crystal, symmetry, case, method, calculated minimum direct band gap [eV]
1T-PtS2, P-3m1, at 3 GPa, SCAN+rVV10, 1.030